Simulation summary

When NiP2 (R-3) is calculated with DFT-r2SCAN, the optical dielectric constant is 24.73, the lowest optical phonon frequency is 98 cm-1, the highest phonon frequency at Γ with the non-analytical term correction is 447 cm-1, the maximum principal refractive index n_max is 5.44 and the average transverse effective charge of nickel is -1.96 e.